Computed values

Compound  Case  Method  Remark  Solution energy at the lowest site (from the free gas, negative if bound, median over 5 cells) [eV]
amorphous MgSiO3  one triplet O2 molecule  PBE0-D3(BJ) on r2SCAN+rVV10 geometries  not checked against measurements; a learned potential made the glass; the search can miss sites where the gas takes an electron or reacts  0.23